{"compound": "the aqueous cleavage of the Si-Si bond of Si(OSiH3)(SiH3)(OH)-SiH3 (a cluster model of silicon with oxygen) by water", "system": "3 further explicit waters, in pure water, associative path", "method": "PBE0-D3(BJ)/SMD//B3LYP-D4", "remark": "this method missed its lab check; in ωB97M-V/SMD it lies below a neighboring minimum, so is no barrier from that side", "relative Gibbs free energy of TS1 (Si-O bond forming and 2 H transfers, 25 °C, separated reactants set to zero) [kJ mol⁻¹]": 74.9, "ΔG(TS3, H transfer) vs. separated reactants at 25 °C [kJ mol⁻¹]": 64.7}
{"compound": "clean (100) surface of TiN", "system": "reaction GaCl3 → GaCl2* + Cl*, 1.16 nm² slab cell, gas phase at 10 Pa", "method": "transition-state theory on optB88-vdW//r²SCAN+rVV10", "remark": "r2SCAN+rVV10 missed its lab check on sticking probabilities; a higher saddle may lie on the way; other bonds change too; the adsorbed molecule has a nearly broken bond; the product can fall back, so it assumes a further step that takes 1 s; the saddle may be that of another motion", "log10 of net reaction events per site per second at 150 °C, disregarding competing reactions": -0.5, "log10 of net reaction events per site per second at 250 °C, disregarding competing reactions": -0.5, "log10 of net reaction events per site per second at 350 °C, disregarding competing reactions": -0.5, "log10 of net reaction events per site per second at 450 °C, disregarding competing reactions": -0.4}
{"compound": "bare monoclinic HfO2(001)", "system": "etch step *HfBr2 + HBr(g) → *HfBr2-Br + H (on 1 O) (HBr splitting its H-Br bond; once the site has reacted with 2 HBr), 1.06 nm² cell", "method": "rev-vdW-DF2//r²SCAN+rVV10", "remark": "not checked against measurements; the surface is metastable, as it has a lower form", "initial-state adsorption energy E_ads (negative values indicate binding) [eV]": -0.26}
{"compound": "the reaction (CH3)3CNH2* → (CH3)3CNH* + H* on Si-terminated TaSi2(10-12)", "method": "rev-vdW-DF2", "dTS(N-H), breaking bond [Å]": 1.52, "ν_imag of the transition state (magnitude, slab frozen) [cm-1]": 1164, "net Bader charge on the adsorbate in the activated complex [e]": -0.64, "ΔZPE‡ (forward) [eV]": -0.23}
{"compound": "amorphous Al2O3 with 7.2 OH per nm²", "system": "reaction O-H* + GaMe3 → O-GaMe2* + CH4 (GaMe3 = trimethylgallium) at a full inhibitor layer of (dimethylamino)trimethylsilane (bound by SiMe3(NMe2) + H* → SiC3H9* + C2H7N; 2.7 per nm²), 1.11 nm² cell, gas at 10 Pa", "method": "transition-state theory on optB88-vdW//r²SCAN+rVV10", "remark": "not checked against measurements; one patch of a glass that a learned potential made; the slab has a lower form; with estimated vibrations", "log10 of net reaction events per site per second at 150 °C, disregarding competing reactions": -4.8, "log10 of net reaction events per site per second at 250 °C, disregarding competing reactions": -4.3, "log10 of net reaction events per site per second at 350 °C, disregarding competing reactions": -3.9}
{"compound": "pristine p(2×2)-reconstructed Si(100) with buckled dimers", "system": "surface Si atom (bonded to 3 Si, and to C of the adsorbate; 0.3 Å below the adsorbate-free surface's top heavy atom) beside reacted AlHMe2 (split into CH4Al (on Si) and CH3 (on Si)), adsorbate coverage of 0.85 per nm²", "method": "r²SCAN on r²SCAN+rVV10 geometries", "remark": "other products may be lower", "ground-state Bader charge of Si [e]": 0.66, "final-state Bader charge of Si, including the core-hole charge [e]": -0.70}
{"compound": "vacant O site near the interface of (001)-oriented monoclinic HfO2 on amorphous SiO2", "system": "site bonded to 3 Hf atoms, 5.9 Å on the monoclinic HfO2 side of interface 1", "method": "HSE", "remark": "one site in one model; this method missed its lab check", "A_iso(177Hf) of the atom with the highest spin population, q = +1 [MHz]": 149.2}
{"compound": "monoclinic P21/c Hf0.5Zr0.5O2 co-doped with Y (12.5%) and W (6.25%) on the cation sublattice", "system": "relaxed lattice parameters and positions (zero stress), one Hf13Zr13Y4W2O64 SQS, no configurational averaging", "method": "HSE", "remark": "not checked against measurements", "calculated energy gap (counting any defect levels) [eV]": 3.9}
{"compound": "m-ZrO2(-111), clean surface", "system": "ligand transfer O* + SO2Cl2 → O-SO2Cl* + Cl*, which hands Cl to a top Zr atom (originally bonded to 6 O), A = 1.33 nm² per surface cell", "method": "r²SCAN+rVV10", "zero-point energy correction to the activation barrier, relative to the adsorbed state [eV]": -0.02, "zero-point energy correction to the transition-state energy, relative to the separated reactants [eV]": 0.01, "zero-point energy correction to the pre-reaction adsorption energy [eV]": 0.03, "difference in zero-point vibrational energy between the product and the separated reactants [eV]": 0.06}
{"compound": "La3Se4", "space_group": "I-43d, no. 220", "system": "DFT-r2SCAN optimised crystal structure", "method": "r²SCAN + Boltzmann transport with a constant mean free path", "remark": "not checked against measurements; without dispersion, so weakly bound layers or chains may lie too far apart", "Δρ⊥/ρ0 (orbital, averaged over three axes, Bλ = 100 T·nm) [%]": 0.71, "Δρ⊥/ρ0 (orbital, averaged over three axes, Bλ = 1000 T·nm) [%]": 21, "orbital Δρ/ρ (B ∥ I, three-axis average, Bℓ = 100 T nm) [%]": 0.45, "orbital Δρ/ρ (B ∥ I, three-axis average, Bℓ = 1000 T nm) [%]": 11}
{"compound": "electron-induced cleavage of a free Sn(SiH3)4 molecule into neutral Sn(SiH3)3, the SiH3⁺ fragment ion and 2 outgoing electrons", "method": "CCSD(T)//ωB97X-D3(BJ)", "remark": "not checked against measurements", "thermochemical onset at 0 K [eV]": 10.84}
{"compound": "pristine Ru(0001)", "system": "reaction MoCl5 → MoCl4* + Cl* at a full inhibitor layer of butylphosphonic acid (bound by BuPO3H2 → PC4H10O3* + ½ H2; 5.7 per nm²), slab cell with a surface area of 1.57 nm²", "method": "r²SCAN+rVV10", "remark": "not checked against measurements; from a constrained structure, not a true saddle; the inhibitors move aside, over an unknown barrier; the reference layer relaxed to a lower form", "transition-state energy relative to the separated reactants [eV]": 3.70, "inhibitor-induced shift in transition-state energy (inhibited minus uninhibited surface, each at its best site) [eV]": 9.52}